DFT results

monoclinic AgGe2As3 (Cc), (010) slab, slab thickness = 12.2 Å | vdW-DF-cx | calculated band gap E_g: 0.16 eV
UPtIn (P-62m), (10-10) surface, 6.3 Å film | LDA | magnetization M: 0.89 μB/atom
tetragonal NiMgP (P4/nmm) | LDA (remark: doubtful: it includes the strain energy of another functional's geometry) | heat of formation: -0.68 eV per atom
LiFeAl2O6 (C2/m), Mn substituting for Fe, 1 in 5 | HSE (remark: not the ground state; doubtful: two programs disagree under PBEsol) | substitution energy E_sub: -0.28 eV
orthorhombic RuMo2Nb3 (Cmmm), (010) slab, slab thickness = 20.2 Å | HSE | calculated band gap E_g: 0.00 eV
InZnLaCa, (110)-cut slab, ~8 Å thick, outermost Ca replaced by Eu | GGA-PBEsol | magnetization M: 1.20 μB/atom
Y8GaSe4S3 (R-3m) | r²SCAN+D3(BJ) | heat of formation: -2.07 eV per atom
trigonal AgLaS2O8 (P-3m1) | SCAN | calculated band gap E_g: 4.07 eV